DFT results

RbScS$_2$ (space group R-3m) / the RPA on a second structure type (on r2SCAN's orbitals) / relative RPA total energy of the chalcopyrite-type structure 195 meV/atom / abs(ΔE$_{RPA}$) vs. the chalcopyrite phase 195 meV/atom
RbScTe$_2$ (space group R-3m) / the RPA on a second structure type (on r2SCAN's orbitals) / relative RPA total energy of the chalcopyrite-type structure 214 meV/atom / abs(ΔE$_{RPA}$) vs. the chalcopyrite phase 214 meV/atom